formula  symmetry  system  functional  result
ZnCu2SiSe2S2  C2  -  AMSET without the carriers' screening of phonons (r2SCAN's bands fitted to HSE06's, with spin-orbit coupling)  hole mobility at room temperature (AMSET) 51 cm²/Vs; AMSET-calculated p-type power factor maximized over carrier concentration at room temperature 9.2 μW/(cm K²); p-type Seebeck coefficient S (10¹⁹ cm⁻³, 300 K, AMSET) 322 μV K⁻¹; peak p-type ZT at room temperature with an assumed lattice thermal conductivity 0.22; hole mobility μh at room temperature along the second-highest-mobility axis (AMSET) 52 cm²/Vs; hole POP scattering rate at room temperature (undoped crystal) 41.4 per ps
TiCrPdO6  P42nm  -  Boltzmann equation in r2SCAN  fractional contribution of intermode tunnelling to κph at room temperature from the phonon Boltzmann equation in r2SCAN 13.09 %; ⟨Γ/ω⟩ (phonon BTE, r2SCAN, 300 K) 2.88 %
MgCu2SiTe4  I-42m  -  at 0 K, r2SCAN  largest component of the clamped Pockels tensor 6.08 pm/V; best-direction ratio of clamped n³r to the dielectric constant along the field 15.92 pm/V; maximum clamped electro-optic figure of merit n³r 170.9 pm/V
Sn2Ir2Ca3  Pbcm  -  r2SCAN+rVV10  density 7.40 g cm⁻³; energy relative to competing phases -10 meV atom⁻¹; cohesive energy of the solid 4.79 eV/atom; total DOS at the Fermi energy 0.28 per eV per atom
ZnY4Si3  Pmm2  -  r2SCAN  formation energy per atom -0.8 eV/atom
Sc2Se3  Fddd  -  HSE06, on the structure from r2SCAN+rVV10, of the electrons alone, at long wavelengths  Δn (HSE06) 0.042; HSE06 refractive index 2.775
Y5N4  P-3m1  (02-27) face  r2SCAN  work function Φ 2.4 eV
Nb2V2C3  C2/m  -  r2SCAN  middle principal plasma frequency normalised by the highest 0.98; α_sol (flat surface) 44 %; visible light transmittance of a film 10 nm thick 23 %; plasmonic figure of merit −ε′/ε″ at 633 nm 0.00; reflectance R at λ = 633 nm 55 %; difference in reflectivity between polarization directions at a wavelength of 633 nm 4 points